1. LaPtAlN [P4/nmm]: r2SCAN meta-GGA resistivity times mean free path along worst axis 17.5 ×10⁻¹⁶ Ω m²
2. BiCa2O6Ta [Cmc2_1, No. 36]: r2SCAN meta-GGA field gradient Vzz (Ca) -3.52 ×10²¹ V/m², field gradient's asymmetry (Ca) 0.75, quadrupole coupling size (Ca) 3.47 MHz, highest NQR line (Ca) 0.699 MHz, field gradient Vzz (Bi) -25.5 ×10²¹ V/m², field gradient's asymmetry (Bi) 0.39
3. CuHf4Ru3 [Pmmm, No. 47]: r2SCAN meta-GGA plasma frequency 4.09 eV, rms Fermi velocity 4.83 ×10⁵ m/s, resistivity times mean free path 15.5 ×10⁻¹⁶ Ω m², lowest plasma frequency 3.63 eV, highest plasma frequency 4.39 eV, resistivity times mean free path along best axis 14.0 ×10⁻¹⁶ Ω m²
4. alpha-B2O3 [P3121]: HSE06 hybrid DFT computed least direct gap 8.71 eV, computed band gap with spin-orbit coupling 8.46 eV; vs experiment: band gap = 9.0 eV (α, hexagonal)